{"compound": "vanadium molybdenum zirconium nitride V2MoZrN4", "space_group": "#187", "method": "r2SCAN", "C33 [GPa]": 606.9, "C44 [GPa]": 188.2, "Hill-averaged Poisson ratio": 0.264, "v_L (polycrystal) [km/s]": 8.617, "polycrystalline shear wave velocity [km/s]": 4.881, "elastic-constant Debye temperature T_D [K]": 752.5}
{"compound": "IrRh2Fe3Co2 intermetallic", "space_group": "#69", "method": "r2SCAN", "DOS near E_F (about ±0.2 eV) [states/eV per atom]": 0.871, "electron spin polarization in an energy window around E_F [%]": -23.45, "highest spin moment of any atom [Bohr magnetons]": 3.028}
{"compound": "lithium rhenium oxide LiReO4", "space_group": "#110", "method": "MACE-MPA-0+D3(BJ) (machine-learned potential)", "B_0 [GPa]": 30}
{"compound": "TiTa3Co8", "space_group": "P3m1", "method": "PET-OMat-S (machine-learned potential)", "remark": "without LO-TO splitting", "ω_max(Γ) [cm⁻¹]": 360}
{"compound": "uranium copper arsenide UCu2As2", "space_group": "#164", "method": "HSE06", "remark": "doubtful: it includes the strain energy of another functional's geometry", "formation energy per atom [eV per atom]": -0.70}
{"compound": "CaSiF6", "space_group": "R-3", "method": "PET-MAD-S 1.6 (machine-learned potential)", "volume [Å³ per atom]": 13.4}
{"compound": "LaAgF4", "space_group": "P4/mmm", "method": "WC", "electron band mass [mₑ]": 0.56}
{"compound": "hafnium niobium phosphide HfNb2P", "space_group": "#63", "system": "ε_biax = +1.5% in the (001) plane", "method": "PBEsol", "DOS near E_F (about ±0.2 eV) [states/eV per atom]": 0.436, "energy relative to the unstrained structure [meV per atom]": 6.781, "direction-averaged in-plane stress σ_ip (positive for tension) [GPa]": 4.505}
{"compound": "FeCo3Pt", "space_group": "P21/m", "system": "at 8 GPa", "method": "HSE06", "net magnetic moment μ [μB per atom]": 1.90}
{"compound": "Fe3Pt2Ni intermetallic", "space_group": "#12", "method": "EAM (force field)", "B_0 [GPa]": 173}
{"compound": "BaAgPO4", "space_group": "I-4", "method": "mBJ", "threshold energy for strong absorption (10 per micrometer) [eV]": 6.723, "spectral reflectance at 589 nm [%]": 4.406, "refractive index n (λ = 589 nm)": 1.531, "imaginary refractive index (589 nm)": 0.000, "refractive index n (λ = 193 nm)": 1.753, "imaginary refractive index (193 nm)": 0.067}
{"compound": "AgInPb5", "space_group": "P4/mmm", "method": "HISS+SOC", "calculated bandgap energy [eV]": 0.00}
{"compound": "bridgmanite (MgSiO3)", "space_group": "Pnma", "method": "r2SCAN", "formation energy per atom [eV per atom]": -2.92, "experimental value": "formation enthalpy = -1457 kJ/mol (Mg-perovskite, 298 K)"}
{"compound": "MnRh5Cu2 intermetallic", "space_group": "#139", "method": "r2SCAN", "volume [Å³ per atom]": 13.2}
{"compound": "Sc4ZrCd5 intermetallic", "space_group": "#123", "method": "HSE06", "volume [Å³ per atom]": 21.9}
{"compound": "AlIn4P2As3", "space_group": "#160", "method": "r2SCAN", "formation energy per atom [eV per atom]": -0.42}
{"compound": "MgCa5Te5S", "space_group": "#8", "method": "HSE12", "calculated minimum direct energy gap [eV]": 3.164}
{"compound": "Si2H4O2SSe", "space_group": "Pc", "method": "r2SCAN+D3(BJ)", "volume [Å³ per atom]": 14.1}
{"compound": "beryllium zinc cadmium sulfide Be2ZnCd5S8", "space_group": "#5", "method": "SG4", "directionally averaged hole effective mass (harmonic mean) [mₑ]": 0.438}
{"compound": "ordered Ta2Al0.5Ga0.5", "space_group": "#65", "method": "OFR2", "volume [Å³ per atom]": 16.9}
{"compound": "Fe5Pt4Ni intermetallic", "space_group": "#123", "method": "BEEF-vdW", "net magnetic moment μ [μB per atom]": 1.62}
{"compound": "copper gallium antimonide Cu6GaSb", "space_group": "#25", "system": "pressurized to 15 GPa", "method": "PBEsol", "volume [Å³ per atom]": 12.0}
{"compound": "xenotime ErPO4", "method": "HISS", "highest spin moment of any atom [Bohr magnetons]": 2.966}
{"compound": "Sc2HfZr3Zn6 intermetallic", "space_group": "#107", "method": "PBEsol", "DOS near E_F (about ±0.4 eV) [states/eV per atom]": 0.733}
{"compound": "Hf4Se2TeS5", "space_group": "#8", "method": "evGW0@r2SCAN", "calculated bandgap energy [eV]": 1.33}
{"compound": "calcium magnesium copper antimonide CaMgCu2Sb2", "space_group": "#164", "method": "r2SCAN", "DOS near E_F (about ±0.2 eV) [states/eV per atom]": 0.061}
{"compound": "delafossite YCuO2", "space_group": "R-3m", "method": "MACE-MPA-0 (machine-learned potential)", "C44 [GPa]": 20.70, "Hill-averaged Poisson ratio": 0.357}
{"compound": "Pb6Zn4Se2TeS7", "space_group": "Pm", "method": "B3LYP", "calculated bandgap energy [eV]": 1.81}
{"compound": "Cr2OTeBr2", "space_group": "#59", "system": "pressurized to 1 GPa", "method": "MS-B86bl", "net magnetic moment μ [μB per atom]": 1.05}
{"compound": "ordered Sn0.25Si0.75C2", "space_group": "#156", "method": "PBEsol", "formation energy per atom [eV per atom]": 0.53}
{"compound": "PtSnZrSe3Te3", "space_group": "#8", "system": "ε_biax = +2.4% in the (100) plane", "method": "r2SCAN+D3(BJ)", "volume [Å³ per atom]": 27.3}
{"compound": "lithium titanium niobium oxide Li2Ti7Nb6O30", "space_group": "#143", "system": "-1.5% uniaxial strain parallel to [1-100]", "method": "HSE06", "calculated bandgap energy [eV]": 3.99}